DFT results

formula; symmetry; method; remark; GeSiCSn–TiSiCSn mixing energy (P3m1 endmembers as reference) [meV/atom]
TiGeSi2C2Sn2; P3m1; PBEsol; doubtful: it includes the strain energy of another functional's geometry; 33.39